DFT results

crystal; space group; system; theory; ρv² of the slowest elastic wave at 21% elongation [GPa]; ρv² of the slowest elastic wave at 30% elongation [GPa]
SiC; F-43m, No. 216; strained along the (100) plane normal, no lateral cell relaxation; r²SCAN; 53.0; 24.9